Compound; Symmetry; Functional; Remark; Result
TmNi6Ge6; Immm; r²SCAN; -; "ratio of the second-greatest to the greatest of the three principal plasma energies 0.64; share of sunlight that a flat surface absorbs 45 %; transmittance of daylight through a film 200 nm thick 0.00 %; plasmonic quality −ε1/ε2 at 555 nm 0.00; reflectance at 555 nm 50 %; contrast of the reflectance between polarisations at 555 nm 2 points"
ZrPd2; Immm; r2SCAN+rVV10; -; "ratio of the second-greatest to the greatest of the three principal plasma energies 0.99; share of sunlight that a flat surface absorbs 51 %; transmittance of daylight through a film 10 nm thick 36 %; plasmonic quality −ε1/ε2 at 633 nm 0.00; reflectance at 633 nm 38 %; contrast of the reflectance between polarisations at 633 nm 3 points"
PrCr2Si2C; P4/mmm; r²SCAN; -; "ratio of the second-greatest to the greatest of the three principal plasma energies 1; share of sunlight that a flat surface absorbs 48 %; transmittance of daylight through a film 200 nm thick 0.00 %; plasmonic quality −ε1/ε2 at 555 nm 0.00; reflectance at 555 nm 48 %; contrast of the reflectance between polarisations at 555 nm 1 points"
PaZrTc2; Fm-3m; r²SCAN; -; "ratio of the second-greatest to the greatest of the three principal plasma energies 1; share of sunlight that a flat surface absorbs 40 %; transmittance of daylight through a film 200 nm thick 0.00 %; plasmonic quality −ε1/ε2 at 555 nm 0.00; reflectance at 555 nm 61 %; contrast of the reflectance between polarisations at 555 nm 0 points"
Sc2Co3Si5; Ibam; r²SCAN; -; "ratio of the second-greatest to the greatest of the three principal plasma energies 0.94; share of sunlight that a flat surface absorbs 50 %; transmittance of daylight through a film 200 nm thick 0.00 %; plasmonic quality −ε1/ε2 at 555 nm 0.00; reflectance at 555 nm 45 %; contrast of the reflectance between polarisations at 555 nm 10 points"
Pd25Ge9; P-3; r2SCAN+rVV10; -; "ratio of the second-greatest to the greatest of the three principal plasma energies 1; share of sunlight that a flat surface absorbs 38 %; transmittance of daylight through a film 10 nm thick 24 %; plasmonic quality −ε1/ε2 at 633 nm 0.28; reflectance at 633 nm 61 %; contrast of the reflectance between polarisations at 633 nm 1 points"
Ti2ZnN; Cmcm; r2SCAN+rVV10; -; "ratio of the second-greatest to the greatest of the three principal plasma energies 0.72; share of sunlight that a flat surface absorbs 45 %; transmittance of daylight through a film 10 nm thick 23 %; plasmonic quality −ε1/ε2 at 633 nm 0.00; reflectance at 633 nm 52 %; contrast of the reflectance between polarisations at 633 nm 1 points"
sudburyite (palladium antimonide); -; r²SCAN; -; "ratio of the second-greatest to the greatest of the three principal plasma energies 1; share of sunlight that a flat surface absorbs 28 %; transmittance of daylight through a film 10 nm thick 29 %; plasmonic quality −ε1/ε2 at 633 nm 1.00; reflectance at 633 nm 73 %; contrast of the reflectance between polarisations at 633 nm 7 points"
NbMo5; Cmmm; r2SCAN+rVV10; -; "ratio of the second-greatest to the greatest of the three principal plasma energies 0.97; share of sunlight that a flat surface absorbs 33 %; transmittance of daylight through a film 10 nm thick 14 %; plasmonic quality −ε1/ε2 at 1064 nm 0.46; reflectance at 1064 nm 70 %; contrast of the reflectance between polarisations at 1064 nm 1 points"
Fe8Ir; R-3; r²SCAN; -; "ratio of the second-greatest to the greatest of the three principal plasma energies 0.95; share of sunlight that a flat surface absorbs 39 %; transmittance of daylight through a film 10 nm thick 23 %; plasmonic quality −ε1/ε2 at 633 nm 0.16; reflectance at 633 nm 58 %; contrast of the reflectance between polarisations at 633 nm 0 points"
Zr2TaC2; C2/c; r²SCAN; -; "ratio of the second-greatest to the greatest of the three principal plasma energies 0.83; share of sunlight that a flat surface absorbs 50 %; transmittance of daylight through a film 10 nm thick 31 %; plasmonic quality −ε1/ε2 at 633 nm 0.00; reflectance at 633 nm 47 %; contrast of the reflectance between polarisations at 633 nm 5 points"
D03 Fe3Ge; -; r²SCAN; -; "ratio of the second-greatest to the greatest of the three principal plasma energies 1; share of sunlight that a flat surface absorbs 39 %; transmittance of daylight through a film 200 nm thick 0.00 %; plasmonic quality −ε1/ε2 at 555 nm 0.40; reflectance at 555 nm 63 %; contrast of the reflectance between polarisations at 555 nm 0 points"
L10 CrPt; P4/mmm; r²SCAN; -; "ratio of the second-greatest to the greatest of the three principal plasma energies 0.95; share of sunlight that a flat surface absorbs 40 %; transmittance of daylight through a film 10 nm thick 13 %; plasmonic quality −ε1/ε2 at 633 nm 0.00; reflectance at 633 nm 48 %; contrast of the reflectance between polarisations at 633 nm 6 points"
MnIr8; I4/mmm; r²SCAN; -; "ratio of the second-greatest to the greatest of the three principal plasma energies 0.96; share of sunlight that a flat surface absorbs 24 %; transmittance of daylight through a film 10 nm thick 9 %; plasmonic quality −ε1/ε2 at 250 nm 1.27; reflectance at 250 nm 70 %; contrast of the reflectance between polarisations at 250 nm 1 points"
Hf4ZrN4; I4/m; r²SCAN; -; "ratio of the second-greatest to the greatest of the three principal plasma energies 1; share of sunlight that a flat surface absorbs 37 %; transmittance of daylight through a film 10 nm thick 24 %; plasmonic quality −ε1/ε2 at 633 nm 0.16; reflectance at 633 nm 63 %; contrast of the reflectance between polarisations at 633 nm 10 points"
Mn3Al2B2; Cmmm; r²SCAN; -; "ratio of the second-greatest to the greatest of the three principal plasma energies 0.86; share of sunlight that a flat surface absorbs 46 %; transmittance of daylight through a film 200 nm thick 0.00 %; plasmonic quality −ε1/ε2 at 555 nm 0.00; reflectance at 555 nm 46 %; contrast of the reflectance between polarisations at 555 nm 12 points"
C36 MgNi2; P63/mmc; r²SCAN; -; "ratio of the second-greatest to the greatest of the three principal plasma energies 1; share of sunlight that a flat surface absorbs 33 %; transmittance of daylight through a film 200 nm thick 0.00 %; plasmonic quality −ε1/ε2 at 555 nm 0.60; reflectance at 555 nm 63 %; contrast of the reflectance between polarisations at 555 nm 1 points"
V4SiC2; Cmcm; r²SCAN; -; "ratio of the second-greatest to the greatest of the three principal plasma energies 0.92; share of sunlight that a flat surface absorbs 42 %; transmittance of daylight through a film 10 nm thick 24 %; plasmonic quality −ε1/ε2 at 633 nm 0.04; reflectance at 633 nm 56 %; contrast of the reflectance between polarisations at 633 nm 8 points"
V5Cr; Cmmm; r2SCAN+rVV10; -; "ratio of the second-greatest to the greatest of the three principal plasma energies 0.86; share of sunlight that a flat surface absorbs 37 %; transmittance of daylight through a film 10 nm thick 18 %; plasmonic quality −ε1/ε2 at 633 nm 0.00; reflectance at 633 nm 53 %; contrast of the reflectance between polarisations at 633 nm 2 points"
Fe3Pd4; C2/m; r²SCAN; -; "ratio of the second-greatest to the greatest of the three principal plasma energies 0.90; share of sunlight that a flat surface absorbs 33 %; transmittance of daylight through a film 10 nm thick 21 %; plasmonic quality −ε1/ε2 at 633 nm 0.36; reflectance at 633 nm 63 %; contrast of the reflectance between polarisations at 633 nm 5 points"
NdIrSi3; I4mm; r²SCAN; -; "ratio of the second-greatest to the greatest of the three principal plasma energies 1; share of sunlight that a flat surface absorbs 44 %; transmittance of daylight through a film 200 nm thick 0.00 %; plasmonic quality −ε1/ε2 at 555 nm 0.00; reflectance at 555 nm 53 %; contrast of the reflectance between polarisations at 555 nm 15 points"
ordered HfGe0.5Si0.5; Amm2; r²SCAN; -; "ratio of the second-greatest to the greatest of the three principal plasma energies 0.89; share of sunlight that a flat surface absorbs 45 %; transmittance of daylight through a film 10 nm thick 25 %; plasmonic quality −ε1/ε2 at 633 nm 0.00; reflectance at 633 nm 50 %; contrast of the reflectance between polarisations at 633 nm 4 points"
Ta3W; Immm; r²SCAN; -; "ratio of the second-greatest to the greatest of the three principal plasma energies 0.87; share of sunlight that a flat surface absorbs 36 %; transmittance of daylight through a film 200 nm thick 0.00 %; plasmonic quality −ε1/ε2 at 555 nm 0.00; reflectance at 555 nm 48 %; contrast of the reflectance between polarisations at 555 nm 4 points"
MoAlB MAB phase; Cmcm; r²SCAN; -; "ratio of the second-greatest to the greatest of the three principal plasma energies 0.72; share of sunlight that a flat surface absorbs 53 %; transmittance of daylight through a film 10 nm thick 24.4 %; plasmonic quality −ε1/ε2 at 555 nm 0.00; reflectance at 555 nm 45 %; contrast of the reflectance between polarisations at 555 nm 13 points"
Rh2IrTe6; C2/m; r²SCAN; -; "ratio of the second-greatest to the greatest of the three principal plasma energies 0.99; share of sunlight that a flat surface absorbs 48 %; transmittance of daylight through a film 10 nm thick 18 %; plasmonic quality −ε1/ε2 at 633 nm 0.00; reflectance at 633 nm 53 %; contrast of the reflectance between polarisations at 633 nm 6 points"
CaCu9Cd2; P4/mbm; r²SCAN; -; "ratio of the second-greatest to the greatest of the three principal plasma energies 1; share of sunlight that a flat surface absorbs 22 %; transmittance of daylight through a film 10 nm thick 37 %; plasmonic quality −ε1/ε2 at 633 nm 1.61; reflectance at 633 nm 77 %; contrast of the reflectance between polarisations at 633 nm 2 points"
Th2SeI2; R-3m; r²SCAN; -; "ratio of the second-greatest to the greatest of the three principal plasma energies 1; share of sunlight that a flat surface absorbs 55 %; transmittance of daylight through a film 10 nm thick 46 %; plasmonic quality −ε1/ε2 at 633 nm 0.00; reflectance at 633 nm 33 %; contrast of the reflectance between polarisations at 633 nm 6 points"
Mn6Fe7; R-3m; r²SCAN; -; "ratio of the second-greatest to the greatest of the three principal plasma energies 1; share of sunlight that a flat surface absorbs 39 %; transmittance of daylight through a film 10 nm thick 19 %; plasmonic quality −ε1/ε2 at 633 nm 0.13; reflectance at 633 nm 61 %; contrast of the reflectance between polarisations at 633 nm 5 points"
La2Te; R-3m; r²SCAN; -; "ratio of the second-greatest to the greatest of the three principal plasma energies 1; share of sunlight that a flat surface absorbs 54 %; transmittance of daylight through a film 10 nm thick 54 %; plasmonic quality −ε1/ε2 at 633 nm 0.29; reflectance at 633 nm 45 %; contrast of the reflectance between polarisations at 633 nm 2 points"
Pd5Se8; F-43m; r²SCAN; -; "ratio of the second-greatest to the greatest of the three principal plasma energies 1; share of sunlight that a flat surface absorbs 46 %; transmittance of daylight through a film 10 nm thick 26 %; plasmonic quality −ε1/ε2 at 633 nm 0.03; reflectance at 633 nm 57 %; contrast of the reflectance between polarisations at 633 nm 0 points"
FeTi6N4; Cmcm; r2SCAN+rVV10; -; "ratio of the second-greatest to the greatest of the three principal plasma energies 0.95; share of sunlight that a flat surface absorbs 42 %; transmittance of daylight through a film 10 nm thick 24 %; plasmonic quality −ε1/ε2 at 633 nm 0.07; reflectance at 633 nm 56 %; contrast of the reflectance between polarisations at 633 nm 7 points"
Cr2TiTe4; C2/m; r²SCAN; only rough, in a semimetal; ratio of the second-greatest to the greatest of the three principal plasma energies 0.93